Calculated properties

At the r²SCAN level, a neutral Cs monovacancy (7-fold site) in AgCs₂Cl (Cmcm, #63) (40 atoms/cell) shows a mean outward relaxation of the nearest neighbours around the defect of 0.070 angstrom and a largest displacement of a host atom of 0.176 angstrom.

According to r²SCAN, Ag on the Al site in chalcopyrite copper aluminium ditelluride (x_Ag = 10%) has an a of 6.045 angstrom, a c of 12.02 angstrom, a mean dopant–neighbour distance over the 4 closest atoms of 2.731 angstrom and a per-atom volume change ΔV/V0 of 0.211 %.

At the MACE-MPA-0 (machine-learned potential) level, a neutral Mn monovacancy (12-fold site) in Mn₁₂La (I4/mmm, #139) (Mn-rich case, periodic cell with 26 atoms) shows an energy of formation of 1.39 eV.

According to SOGGA11, Sb on the Bi site in Bi₂MgO₆ (P4₂/mnm, #136) (1 out of 8) has an energy of substitution of -1.89 eV.

According to PET-MAD-S 1.6 (machine-learned potential), SnHfS₄ (Imma, #74) has a heat of formation of -1.14 eV per atom.

At the r²SCAN level, Zn₄Au₃Rh₂ (P3̄m1, #164) shows an a of 4.296 angstrom and a c of 8.307 angstrom.

At the r²SCAN+D3(BJ) level, an isolated sheet of InSbS (C2/m, #12) (2 monolayers) shows a hole conductivity effective mass (directional harmonic mean) of 1.020 mₑ.

According to HSE, P on the O site in Pt₃NaO₄ (Pm3̄n, #223) (1 out of 16) has a near-Fermi-level density of states (DOS, window half-width ≈ 0.4 eV) of 0.168 states/eV per atom.